DFT results

| Compound | Space group | Case | Method | Half the trace of the surface stress tensor (tensile positive) [N/m] |
|---|---|---|---|---|
| Cu₃MnS₄(101) slab | I4̄2m | terminated by a half layer of Cu, with S, Cu, S and Mn beneath | r2SCAN | 0.0 |
| Sc2Mg2AgAu2Zn | P-4m2 | (001) surface, ending in half a plane of AgAu over ScMg | r2SCAN | 1.2 |